Calculated properties

formula & space group & case & method & remark & result \\
\hline
gas-phase dissociative electron attachment e⁻ + GeMe2(NMe2) → GeMe2 + NMe2⁻ & - & - & r²SCAN-D4//ωB97X-D3(BJ) & not checked against measurements; a structure keeps a stray imaginary mode & minimum energy thermochemically required for the reaction at 0 K 1.63 eV \\
dissociation of adsorbed CH2CNH into adsorbed CH2CN and H on the Ni/Si-terminated NiSi(111) surface & - & - & rev-vdW-DF2 & the surface itself rearranges & N-H bond length in the transition state (breaking bond) 1.50 Å; rigid-slab imaginary frequency at the first-order saddle point, given as a positive number 1144 1/cm; net Bader charge of the adsorbate at the transition state -1.99 e; ZPE correction to the forward barrier -0.18 eV \\
Pt(CH3)2(CO)2* → Pt(CH3)2(CO)* + CO* step on the Si-terminated PtSi(011) surface, indexed with b < a < c & - & - & r²SCAN+rVV10//rev-vdW-DF2 & the same calculation in rev-vdW-DF2 missed its lab check; it probably has a faster way to split & activation energy from the adsorbed reactant 0.40 eV; ETS − E(gas-phase reactant) -1.23 eV \\
tetragonal PbTiO3 & P4mm, No. 99 & interstitial Si atom & DD-RSH-CAM & a lower state may be missing; this method missed its lab check & (3+/4+) CTL above the VBM 2.53 eV; (3+/4+) CTL below the CBM 1.35 eV \\